Calculated properties

formula & symmetry & theory & incompressibility [GPa] \\
\hline
Nb$_4$As$_3$ & Cmcm, #63 & DFT (r2SCAN) & 172 \\